Calculated properties

A neutral copper vacancy defect in Cu₂ZnGeTe₃S (Cm, No. 8) (Cu-rich chemical potentials) was studied in DFT (r2SCAN), where its formation energy E_f equals 0.36 eV.
Within DFT (r2SCAN), a neutral N vacancy in Y3Co4B4N3 (I4/mmm) (N-rich) is found to have a formation energy E_f of 2.19 eV.
A neutral tellurium vacancy defect in Cu₂ScTe₃ (C2/m, No. 12) (Te-rich chemical potentials) was studied in r2SCAN+rVV10, where its formation energy E_f equals 1.78 eV.
A neutral nitrogen vacancy defect in Ti₂SiN (P6₃/mmc, No. 194) (N-rich chemical potentials) was studied in r2SCANh, where its formation energy E_f equals 4.26 eV.
A neutral nitrogen vacancy defect in ErHf₃N₄ (Pm3̄m, No. 221) (N-rich chemical potentials) was studied in DFT (r2SCAN), where its formation energy E_f equals 3.39 eV.
A neutral C vacancy in Ta2NbC3 (Immm) (C-rich) was studied in DFT (r2SCAN), where its formation energy E_f equals 0.49 eV.
Within DFT (r2SCAN), a neutral O vacancy in Ca3Al2O6 (I4/mmm) (O-rich) is found to have a formation energy E_f of 6.58 eV.
Within r2SCAN+U, a neutral manganese vacancy defect in Sr₅Mn₅O₁₃ (P4/m, No. 83) (Mn-rich chemical potentials) is found to have a formation energy E_f of 5.76 eV.